Calculated properties

1. CrCuF4Mn2O4 (Immm): PET-OMat-S (machine-learned potential) (remark: doubtful: it includes the strain energy of another functional's geometry) mixing energy relative to CuMnO2F2 and CrMnO2F2 in the Cmmm structure 18.33 meV per atom